Calculated properties

1. wurtzite gallium nitride, iridium substituting for gallium (IrGa), most stable geometry for each charge state: DD-r2SCAN (remark: not checked against measurements) P_min (q = +2, EF at VBM), lowest principal value of the elastic dipole tensor Pij (P > 0 for expansion) 1.3 eV, intermediate principal double-force moment of the defect (elastic dipole, positive = expansive), charge +2, Fermi level at the top of the valence band 9.1 eV, highest elastic dipole principal value for the defect with charge +2, Fermi level at the top of the valence band (expansion positive) 9.1 eV
2. V_C near the interface of SiO2 on the polar faces of 4H-SiC, model 3, in 4H-SiC, 1.2 Å from Si-face SiO2/4H-SiC(0001) interface 1, site coordinated by 4 Si: TASK (remark: one site in one model; the same calculation in HSE06 missed its lab check) Et − Ev (0/-1), 4H-SiC 2.56 eV
3. Aurivillius-phase SrBi2Ta2O9 (Cmc21), Mn on Bi's site: HSE06 closest manganese–oxygen distance, charge state +4 1.53 Å, off-centre displacement of the Mn atom at charge +4 0.94 Å, closest manganese–oxygen distance, charge state +3 1.53 Å, off-centre displacement of the Mn atom at charge +3 0.89 Å, closest manganese–oxygen distance, charge state +1 1.80 Å, off-centre displacement of the Mn atom at charge +1 1.71 Å
4. an extra Rh atom in amorphous MgAl2O4, charge 0, mean over cells' lowest sites: r2SCAN (remark: this method missed its lab check; a learned potential made the glass) nearest-neighbor distance of Rh 2.08 Å
5. hydroxylated anatase TiO2(001) with 4.7 terminal OH/nm², reaction OH* + H2O2 → OOH* + H2O (surface group's replacement), 1.28 nm² surface cell: RPBE//r2SCAN+rVV10 (remark: not checked against measurements) pre-reaction adsorption energy, negative when bound -0.32 eV, reaction energy from separated reactants to separated products 0.16 eV, energy change from the separated reactants to the separated products, at the energetically preferred site found -0.05 eV, reaction energy ΔE, separated reactants → adsorbed products (before desorption) 0.39 eV, desorption energy E_des (gaseous product) -0.23 eV
6. MgO (Fm-3m), Ga on Mg's site next to a vacancy of Mg, charge +2, spin 3/2, about C2v symmetry, nucleus: O with 5 Mg at 2.13 to 2.23 Å, with the most spin, mean of 2 alike: HSE06 smallest-magnitude principal value of the ¹⁷O hyperfine tensor 22.2 MHz, principal component of A(¹⁷O) with the second-largest magnitude 23.1 MHz, principal component of A(¹⁷O) with the largest absolute value -90.4 MHz, core-polarization contribution to the ¹⁷O isotropic hyperfine coupling constant 31.9 MHz
7. monoclinic gallium(III) oxide, sulfur substituting for oxygen (SO), charge 0, at a 3-fold site of O, Cs symmetry, atom: the defect's S, with 3 Ga as neighbours: PBEsol at r2SCAN's lattice Einstein wavenumber ν̃_E in the stiffest direction with the remaining atoms held fixed 432 1/cm
8. layered Ruddlesden-Popper perovskite Sr4Hf3O10, monodomain epitaxial (001) film, misfit strain 0%, P21/c symmetry, a ≤ b in the ideal RP setting, at 0 K and constant strain: r2SCAN+rVV10 with PBEsol's Born charges and ε∞ (remark: not checked against measurements; the Ruddlesden-Popper cell can't hold tilts that may lower it) out-of-plane εr between E = −1 and +1 MV/cm 18.9, induced out-of-plane polarisation at a field of 1 MV/cm 1.58 μC/cm2, energy stored per unit volume at a through-thickness field of 1 MV/cm 0.79 J/cm³
9. ruthenium monosilicide (Pm-3m, No. 221), iridium substituting for silicon (IrSi): r2SCAN net Bader charge of iridium -0.44 e, magnetic moment on the Ir atom 0 μ_B, defect relaxation volume 4.6 Å3, closest Ir-Ru contact 2.59 Å, closest Ir-Si contact 2.89 Å
10. Ge in hcp Ru at the symmetric tilt grain boundary with boundary plane (11-23) and rotation axis [1-100], Ru substitutional site, 2.0 Å off the boundary plane, 1 solute/0.83 nm²: r2SCAN (remark: this method missed its lab check) ΔE_seg (bulk Ru substitutional reference, negative = exothermic segregation) -0.35 eV
11. silicon carbide (P63mc, No. 186), Mo on Si's site at the C core of the basal 30° Shockley partial, 4H polytype, Burgers vector 1/3⟨1-100⟩, line along ⟨11-20⟩, glide plane (0001), core structure: glide set, with its core atoms paired along the line, one defect per 12.3 Å of line: r2SCAN (remark: not checked against measurements) (+1/0) transition level above the bulk valence band maximum for the defect at the dislocation core 0.81 eV, (0/-1) transition level above the bulk valence band maximum for the defect at the dislocation core 1.51 eV, charge transition level ε(+2/+1) in the bulk, relative to the VBM 0.33 eV, charge transition level ε(+1/0) in the bulk, relative to the VBM 0.88 eV
12. bare Ir(111), ordered monolayer of the thiol C7H8S (R-SH → RS* + ½ H2, R = benzyl), 3.93 molecules per nm², 2 per cell: rev-vdW-DF2 (remark: this kind of calculation missed its lab check; such tilts were far too large) mean chain tilt from the substrate normal 42 deg
13. bixbyite indium(III) oxide (Ia-3, No. 206), cadmium substituting for indium (CdIn), In sublattice position coordinated by 6 O atoms, mean separation 2.19 Å, total spin magnetization 1 μB (charge state 0), 0 μB (charge state -1): HSE06 (remark: the host also self-traps holes; such energies were too low in their lab check) vertical emission energy for radiative hole capture at charge state -1 0.33 eV, E_abs for hole photoemission to the valence band from q = 0 (vertical) 1.51 eV
14. initially bare Mo(100), then modified (added N: 15.2 per nm²), recoil ejection of MoN from the surface, kick along the outward normal to the group MoN as a whole with ligands that it shared with its neighbours, which has 8 Mo-Mo, 3 Mo-N and 2 N-Mo bonds to the surface and whose Mo lies 1.07 Å below the highest atom, 0.79 nm² cell at 0 K: r2SCAN molecular dynamics (remark: not checked against measurements) outward translational energy of desorbed MoN (estimated, 14.54 eV recoil) 5.17 eV
15. intermediate of the gas-phase ligand exchange MoCp2Cl2 + Al(CH3)3 → Mo(CH3)Cp2Cl + Al(CH3)2Cl, singlet, whose only reacting bonds are the old Al-C and the new Al-Cl, off the path: r2SCAN-D4//ωB97X-D3(BJ) (remark: not checked against measurements; spin-contaminated) enthalpy change from the free reactants at 298 K 2.4 kJ/mol
16. amorphous In-Zn oxide (In:Zn = 1:5), Zn atom (bonded to 4 O at 1.93 to 2.07 Å), defect-free, quenched sample 6: LAK on r2SCAN geometries (remark: such values missed their lab check; a learned potential made the glass; the sign means little, as η is near 1) ⁶⁷Zn quadrupole coupling constant (C_Q) -21.1 MHz